First-principles data

Crystal	Space group	System	Theory	Remark	Result
La3Au2Cu4	C2/m	-	r2SCAN meta-GGA	-	lattice constant a 11.00 Å; lattice constant b 4.381 Å; lattice constant c 8.655 Å
orthorhombic CaAuAl₂ intermetallic	Cmcm	(001) face, d_slab = 7.0 Å	r2SCAN meta-GGA	-	work function 4.0 eV
trigonal CaBi₂O₆ (calcium bismuth oxide)	P3̄1m	Ba substitutional on Ca (Ba_Ca), 1-in-6 replacement	HSE06 hybrid DFT	-	theoretical widest gap near the Fermi level 2.792 eV; theoretical gap between filled and empty levels 2.792 eV
tetragonal BaScZn₂ intermetallic	P4/mmm	(110) face, d_slab = 7.5 Å	PET-OMAD-S (machine-learned potential)	-	surface energy 0.6 J/m2
orthorhombic TiNi₄Cu₃ intermetallic	Fmmm	vanadium substitutional on Ti, 1-in-4 replacement	GGA-PBEsol	-	substitution energy 0.9 eV
monoclinic IrRhAl₆ intermetallic	C2/m	-	PBEsol+DMFT	-	theoretical band gap 0.0 eV
NbO2	P-1	(010) surface, 8.6 Å film	r2SCAN meta-GGA	-	mean distance to the nearest neighbour 1.954 Å; distance between the film's outermost nuclei 7.272 Å; shortest distance between two atoms 1.847 Å
monoclinic GaAlPAs	Cm	-	GW (G₀W₀@r²SCAN)	-	theoretical band gap 2.1 eV
BaSrCu2Si2	-	(11-20) film, about 8 Å thick, with La for the outermost Ba	GGA-PBEsol	-	density of states within about 0.2 eV of the Fermi level 0.778 states/eV per atom
rhombohedral Nb₄W₃ intermetallic	R3̄m	-	GGA-PBEsol	-	volume 17 Å³/atom
LuVO3	Pnma	(001) surface, 7.7 Å film	r2SCAN meta-GGA	-	density of states within about 0.2 eV of the Fermi level 0.255 states/eV per atom; spin polarisation near the Fermi level 100 %; largest spin moment on one atom 1.648 μB
tetragonal Ca₈Sb₅Te	I4̄	neutral Sb vacancy defect (v_Sb) (site 1 of 2), supercell of 28 atoms	HSE06 hybrid DFT	doubtful: the average over energy may be far from the value at the Fermi level itself, and can even change the other way	density of states within about 0.4 eV of the Fermi level 0.102 states/eV per atom
ScTiSi	P4/nmm	(001) surface, 7.2 Å film	PBEsol+DMFT	-	largest lasting moment of a d shell in the paramagnet 0.324 μB; largest instantaneous moment of a d shell 1.657 μB; mass enhancement of the quasiparticles 1.297
tetragonal La₈Si₅As	I4̄	neutral La vacancy defect (v_La) (site 2 of 2), 28-site supercell, all Δμ = 0 relative to the elemental phases	HSE06 hybrid DFT	doubtful: it includes the strain energy of another functional's geometry	formation energy 3.1 eV
CsRbBi2S4	C2	(100) surface, 15.7 Å film	mBEEF	-	ionization energy 4.8 eV
rhombohedral Co₂AgAl₄ intermetallic	R3̄m	(112̄0) face, d_slab = 4.2 Å	GGA-PBEsol	-	work function 4.3 eV
Ta₂GaC MAX phase	P6₃/mmc	Zn substitutional on Ta (Zn_Ta), 1-in-16 replacement	vdW-DF3-opt2	-	density of states within about 0.4 eV of the Fermi level 0.335 states/eV per atom
RbLi2F3	Immm	(100) surface, 9.6 Å film	GGA-PBEsol	-	electron affinity 0.9 eV
1T-TiS2	P-3m1	Re substituting for Ti, 1 in 9	HSE06+D3(BJ)	-	substitution energy 4.2 eV
rhombohedral V₅Al₂C₃ (vanadium aluminum carbide)	R3̄m	neutral Al vacancy defect (Va_Al), supercell of 40 atoms	r2SCAN meta-GGA	-	density of states within about 0.4 eV of the Fermi level 0.547 states/eV per atom
tetragonal Hf₃Fe₂In intermetallic	P4/mmm	neutral In vacancy defect (v_In), 24-site supercell, all Δμ = 0 relative to the elemental phases	DFT-LDA	doubtful: it includes the strain energy of another functional's geometry	formation energy 2.8 eV
rhombohedral CaBi₂ZrO₆ (calcium bismuth zirconium oxide)	R3	neutral Bi vacancy defect (v_Bi) (site 1 of 2), supercell of 30 atoms	r²SCAN+rVV10	-	net spin moment of the cell 1 μB; largest spin moment on one atom 0.295 μB
TeO2	C2/c	Sc substituting for Te, 1 in 8	optB88-vdW	doubtful: it includes the strain energy of another functional's geometry	substitution energy -4.6 eV
2H-AgNiO₂	P6₃/mmc	Co substitutional on Ag (Co_Ag), 1-in-8 replacement	HSE12	-	net spin moment of the cell 12 μB; largest spin moment on one atom 2.373 μB
monoclinic Ag₂HgSnS₃Te(010) surface	Cm	d_slab = 4.1 Å	SevenNet-l3i5+D3(BJ) (machine-learned potential)	-	surface energy 0.5 J/m2
delafossite CuAlO₂	R3̄m	In substitutional on Cu (In_Cu), 1-in-7 replacement	r²SCAN+D3(BJ)-ATM	-	substitution energy 0.9 eV
L12 Pt₃In	Pm3̄m	-	r2SCAN meta-GGA	-	density of states within about 0.4 eV of the Fermi level 0.658 states/eV per atom
tetragonal ScZrRh₆ intermetallic	P4/mmm	neutral Sc vacancy defect (v_Sc), supercell of 32 atoms	N12	-	density of states within about 0.4 eV of the Fermi level 1.004 states/eV per atom
SnSbO2Cl	Cmcm	-	GGA-PBEsol	-	hole mass (harmonic mean over directions) 0.826 m_e; shear modulus (Hill average) 28.88 GPa; Young's modulus (Hill average) 74.83 GPa; highest zone-centre vibration of the computed cell 539.4 cm⁻¹; Poisson's ratio (Hill average) 0.295; longitudinal speed of sound in a polycrystal 4.128 km/s
tetragonal Hf₂Co₂In intermetallic	P4/mbm	(100) face, d_slab = 3.5 Å	r2SCAN meta-GGA	-	surface energy 1.9 J/m2
MgZn5SeTe5	P3m1	Sb substituting for Mg, 1 in 4	SevenNet-l3i5 (machine-learned potential)	-	substitution energy 2.7 eV
tetragonal Ca₂CuGa₃Al₄ intermetallic	P4̄m2	neutral Ga vacancy defect (v_Ga) (5-fold site), 30-site supercell, all Δμ = 0 relative to the elemental phases	GGA-PBEsol	-	formation energy 1.5 eV